Simulation summary

Task: estimate the PBEsol result for Hf2CS MAX phase (P63/mmc).
Answer: V/N 14.5 A^3/atom